PBEsol+DMFT run on Sn3TiS2Se3 (P3m1) finished: largest long-lived d-shell local moment in the paramagnetic state = 0.463 μB, maximum equal-time d-shell moment = 1.654 μB, quasiparticle mass renormalisation = 1.325
PBEsol run on Zn₂MgO₃ (P3m1, No. 156), at 20 GPa finished: V/N = 11 Å³/atom
r²SCAN run on BiZr₂NaTe₂ (R3̄m, No. 166) finished: lowest Γ-point phonon frequency excluding acoustic modes (imaginary reported as negative) = 71.19 cm-1
r²SCAN run on Cs2SrCdBi2 (P-4m2) finished: E_form = -0.7 eV per atom
r²SCAN run on NaAgLiSb (P63mc), -0.5% biaxial strain in the (0001) plane finished: strain energy Es = 0.315 meV per atom, mean in-plane stress σ∥ (positive = tensile) = -0.461 GPa
r²SCAN run on HfMgO₃ (Cmcm, No. 63) finished: me* = 0.79 m_0
HSE06 run on GaAgSe₂O₈ (C2/m, No. 12) finished: calculated smallest direct gap = 3.519 eV
r²SCAN run on Ra4BiP3H4 (R3m) finished: mass density = 5.717 g/cc, mean nearest-neighbour (NN) spacing = 2.022 Å, a-axis lattice constant = 10.43 Å, c-axis length = 11.20 Å, mean first-shell distance ⟨R⟩ for the Bi site = 1.831 Å